{"formula": "a-SiO2 (4.1 OH/nm²)", "case": "reaction O-H* + GeH4 → O-GeH3* + H2, 1.45 nm² cell", "xc": "ωB97M-V//r²SCAN+rVV10 with a CCSD(T) cluster correction", "remark": "r2SCAN+rVV10 missed its lab check on barriers; one patch of a glass that a learned potential made; the slab has a lower form", "apparent activation energy relative to the separated reactants [eV]": 1.56}
{"formula": "a-Al2O3 (7.2 OH/nm²)", "case": "MoOCl4 adsorbed on a full inhibitor layer of acetylacetone (enol) (bound by Hacac + OH* → C5H7O2* + H2O; 3.6 per nm²), 1.11 nm² cell", "xc": "transition-state theory on r²SCAN+rVV10", "remark": "not checked against measurements; one patch of a glass that a learned potential made; the adsorbed precursor is ionized, so this holds only at about one per cell; the slab has a lower form; with estimated vibrations", "Ea(molecular desorption, 400 °C) in the Arrhenius rate law [eV]": 0.78, "log10 of the pre-exponential for desorption of the adsorbed molecule without reaction, in s⁻¹, at 400 °C": 16.6, "log10(k_des/s⁻¹) for molecular desorption at 250 °C": 9.0, "log10(k_des/s⁻¹) for molecular desorption at 400 °C": 10.7, "log10(k_des/s⁻¹) for molecular desorption at 550 °C": 11.8}
{"formula": "bare (111) face of copper", "case": "reaction [C2H3O2]* + Hf(NEtMe)4 → NEtMe* + [C2H3O2]Hf(NEtMe)3* (Hf(NEtMe)4 = tetrakis(ethylmethylamido)hafnium) at a full inhibitor layer of acetic acid (bound by AcOH → C2H3O2* + ½ H2; 6.7 per nm²), less one molecule per cell,, 1.48 nm² cell", "xc": "rev-vdW-DF2//r²SCAN+rVV10", "remark": "not checked against measurements; a product has no bond to the surface, and might desorb", "ΔE_rxn (separated reactants → adsorbed products) [eV]": -1.00}
{"formula": "tetragonal (P42/nmc) Hf0.5Zr0.5O2 with Ce on 12.5% of the cation sites", "case": "clamped to the polar phase's (111) plane at -2% biaxial strain, in its own lowest orientation, one quasi-random Hf14Zr14Ce4O64 cell", "xc": "r²SCAN+rVV10", "remark": "the tetragonal cell is distorted, and is tetragonal only on average", "cell volume divided by the number of cation sites [Å³]": 34.29, "mean in-plane stress (tensile positive) [GPa]": -1.6}
{"formula": "sublimation 1/2 Hf2(dmap)2(OiPr)6(s) → HfC14H33NO4(g)", "case": "molecular crystal, space group P-1, 2 formula units per primitive cell, hypothetical packing copied from the Zr analogue, an ordered model of a disordered crystal", "xc": "r²SCAN-D4//rev-vdW-DF2", "remark": "the same calculation in rev-vdW-DF2 missed its lab check on differences between like compounds", "electronic sublimation energy (no vibrational corrections) [kJ mol⁻¹]": 155.1, "sublimation enthalpy at 298 K from the static energy with a −2RT correction [kJ mol⁻¹]": 150.2}
{"formula": "amorphous InGaZnO4 (cooled at 3 K/ps)", "case": "O atom (bonded to 2 In, 1 Ga and 1 Zn; 2.73 Å from the defect) at an O vacancy holding two H (charge 0; as two H on metals; the missing O was bonded to 2 In and 1 Ga; nearest metals Ga at 1.9 Å, In at 2.0 Å, In at 2.5 Å, Zn at 3.1 Å and Ga at 3.4 Å)", "xc": "DFT-r2SCAN", "remark": "such values missed their lab check; a learned potential made the glass", "¹⁷O quadrupolar coupling constant C_Q [MHz]": 2.98, "electric-field-gradient (EFG) asymmetry η": 0.88}
{"formula": "LiNbO3-type lithium tantalate", "case": "Na_Li", "xc": "r²SCAN with HSE06 band edges", "remark": "the carriers may be the host's own; a charge may not be stable; the host's gap is unsure; the carriers probably lie mostly on the host's atoms", "(3+/4+) charge transition level above the VBM [eV]": 0.45, "(3+/4+) charge transition level below the CBM [eV]": 4.99}
{"formula": "Si-doped InGaZnO4 (R3m, 6.25% of Zn sites, 7.7×10²⁰ cm⁻³)", "case": "crystal with Ga and Zn in separate layers, periodic array of neutral dopants, at the undoped r2SCAN lattice, site symmetry m, no spin-orbit coupling", "xc": "LAK on r²SCAN geometries", "remark": "the same calculation in HSE06 missed its lab check", "m_opt,∥c (undoped host, RBA, matched electron concentration) [mₑ]": 0.604, "m*_opt ⊥ c (undoped host, rigid bands, same n) [mₑ]": 0.456}
{"formula": "InAs (F-43m) at a substitutional C doping level of 6.6×10²⁰ cm⁻³ (In-site dopant fraction x = 3.7%)", "case": "periodic array of neutral dopants, at the undoped r2SCAN+rVV10 lattice, no spin-orbit coupling", "xc": "LAK on r²SCAN geometries", "remark": "not checked against measurements; its carriers are neither clearly free nor bound; the conduction band edge is ill-defined", "change in energy on doping of the lowest level arising from the conduction band edge splitting [eV]": -0.799, "spectral weight (split conduction band edge, lowest level) [%]": 42, "shift with doping of the next-to-lowest level of the split conduction band minimum (CBM) [eV]": 0.440, "spectral weight of the second-lowest sublevel of the split CBM [%]": 53}
{"formula": "ZrSi2 (zirconium disilicide)", "sg": "#63", "case": "V_Si, site of multiplicity 4 and symmetry m2m, lowest such form found", "xc": "RPBE + dilute-defect thermodynamics", "remark": "the same calculation in r2SCAN missed its lab check on diffusion in compounds", "E_f^eff (300 °C, stoichiometric) [eV]": 1.02, "apparent defect formation energy at 300 °C, 0.2 at.% excess Si [eV]": 1.53, "apparent defect formation energy at 300 °C, 0.2 at.% excess Zr [eV]": 0.00}
{"formula": "bond-breaking step that turns adsorbed NH2 into adsorbed NH plus hydrogen adatom on N/Ti-terminated TiN(100)", "xc": "optB88-vdW//rev-vdW-DF2", "remark": "the same calculation in rev-vdW-DF2 missed its lab check", "forward activation barrier from the adsorbed reactant [eV]": 1.65}
{"formula": "4-layer stack of InSe in AbbA BccB CbbC AccA stacking", "case": "sites lettered from the bottom, anions in capitals", "xc": "rev-vdW-DF2 with spin-orbit coupling", "remark": "not checked against measurements", "CBM weight on layer 1 from the bottom [%]": 23, "CBM weight on layer 2 from the bottom [%]": 27, "CBM weight on layer 3 from the bottom [%]": 27, "CBM weight on layer 4 from the bottom [%]": 23}
{"formula": "5-layer stack of WS2 in AbA BcB CbC AcA CaC stacking", "case": "sites lettered from the bottom, anions in capitals", "xc": "rev-vdW-DF2 with spin-orbit coupling", "remark": "not checked against measurements", "site-averaged electrostatic potential difference φ_2 − φ_1 (layers indexed bottom to top) [mV]": -51.9, "site-averaged electrostatic potential difference φ_3 − φ_2 (layers indexed bottom to top) [mV]": 0.0, "site-averaged electrostatic potential difference φ_4 − φ_3 (layers indexed bottom to top) [mV]": 60.1, "site-averaged electrostatic potential difference φ_5 − φ_4 (layers indexed bottom to top) [mV]": -8.3}
{"formula": "clean ruthenium (0001) versus OH-terminated amorphous SiO2 (4.1 OH/nm²)", "case": "initial uptake of tricarbonyl(trimethylenemethane)ruthenium after the inhibitor aniline (100 Pa; a layer with a one-molecule gap in each cell wherever it stays), precursor at 10 Pa", "xc": "transition-state theory on r²SCAN+rVV10 (no better than guessing on published processes)", "remark": "this method missed its lab check on sticking probabilities; first steps on ideal surfaces, not a film's selectivity; one patch of a glass that a learned potential made; the limits are for a further step that takes 1 s or no time; the reference surface relaxed to a lower form; the slab has a lower form; this approach missed its lab check on selectivity; uptake on Ru(0001) may be too high", "lower bound on the uptake rate on Ru(0001) relative to that on SiO2 at 250 °C, as log10": 7.3, "lower bound on the uptake rate on Ru(0001) relative to that on SiO2 at 350 °C, as log10": 7.0, "log10(uptake rate on Ru(0001) / uptake rate on SiO2) at 250 °C, upper limit": 8.8, "log10(uptake rate on Ru(0001) / uptake rate on SiO2) at 350 °C, upper limit": 10.3}
{"formula": "amorphous HfO2", "case": "one N2 molecule, at one cell's lowest site, centred 1.79 Å from the nearest atom of the undisturbed glass, closest contact N to O 2.26 Å", "xc": "r²SCAN on r²SCAN+rVV10 geometries", "remark": "not checked against measurements; a learned potential made the glass; bonds of the glass change; for the intact gas, which may also react with the glass", "gas insertion energy E_ins (w.r.t. the free gas, negative for binding) [eV]": 2.25}
{"formula": "amorphous In-Ga oxide (In:Ga = 2:1)", "case": "O atom (of a hydroxyl; neighbours Ga at 1.91 Å (which has 5 O), Ga at 2.08 Å (5 O), In at 2.52 Å (6 O); H at 0.978 Å; 0.98 Å from the defect) at interstitial H (charge +1; as a hydroxyl; nearest metals Ga at 2.4 Å, In at 2.4 Å, Ga at 2.6 Å, Ga at 2.6 Å and In at 2.8 Å)", "xc": "LAK on r²SCAN geometries", "remark": "such values missed their lab check; a learned potential made the glass; includes a lasting rearrangement of the glass; the sign means little, as η is near 1", "¹⁷O quadrupolar coupling constant C_Q [MHz]": -5.05, "electric-field-gradient (EFG) asymmetry η": 0.79}